Computed values

With r²SCAN, we obtain for a freestanding 0.63-nm-diameter nanowire oriented along the [001] direction of tetragonal Al3Hf (I4/mmm, #139) (D0₂₂ phase, 16 atoms per 1D unit cell, Al12Hf4) (remark: partly reconstructed from the ideal cut; magnetic here, unlike the bulk, perhaps spuriously) a Fermi-level density of states D(EF) after broadening (EF lying in the energy gap) of 0.0755 states/(eV atom). Calculations on adjacent substitutional niobium (on the tungsten site) and phosphorus (on the selenium site) in free-standing monolayer 2H-WSe2 with HSE yield a lowest-energy charge state for a mid-gap Fermi level of -1 e, a most positive stable charge state of 0.00 e and a minimum stable charge state of -2 e.